First-principles data

## hydroxylated anatase TiO2(001), with 4.7 terminal OH per nm², O atom (in CH3O3S; bonded to S, and to Ti of the surface; one of 2 alike) of reacted MeSO3H (split into CH3O3S (on Ti) and H (on O)), coverage 0.78 per nm²
r2SCAN+rVV10 results
remark: the real surface's full reconstruction is left out; other products may be lower
oxygen–sulfur bond length: 1.47 Å
adsorbate–surface O–Ti bond length: 2.19 Å
vertical offset Δz from the highest non-H atom of the pre-adsorption surface: 0.5 Å